DFT results

InAl4Sb5(11-20) surface [R3m, No. 160], film 8.9 angstroms in thickness; DFT (r2SCAN) (remark: doubtful: it includes the strain energy of another functional's geometry); surface energy 0.57 J/m²
BaZnO2 (barium zincate) [P3121, No. 152]; DFT (PBEsol); enthalpy of formation -2.23 eV/atom
AlB2N3 [Cm, No. 8], neutral B vacancy (V(B)), supercell size: 36 atoms; rev-vdW-DF2 (remark: doubtful: the moment doesn't fit the electron count, so bands are partly filled on this k-mesh); total spin magnetic moment of the cell 0.599 Bohr magnetons; largest on-site spin moment 0.308 Bohr magnetons
Co2Cu(100) surface [C2/m, No. 12], film 9.0 angstroms in thickness; DFT (PBEsol); calculated band-gap energy 0.00 eV
NbW2Mo2 [Cm], (010) surface, 4.5 Å film; DFT (r2SCAN); work function φ 4.47 eV
Na4Cu2Ti2S7Cl [P3m1, No. 156], pair in the far arrangement; DFT (r2SCAN) (remark: doubtful: the cells may differ in a second way, such as a distortion that only some of them made, so their differences needn't come from the stated change); E(pair) − E(isolated defects) -1.905 eV
Sn3GeO8 [Immm, No. 71], neutral O vacancy (V(O)) (site 1 of 3), 24-site supercell, all Δμ = 0 relative to the elemental phases; DFT (r2SCAN) (remark: doubtful: it includes the strain energy of another functional's geometry); ΔEf 4.43 eV
Ge2SnN4 [Pm, No. 6]; DFT (PBEsol); mean Sn–neighbor distance (4 nearest neighbors) 2.013 Å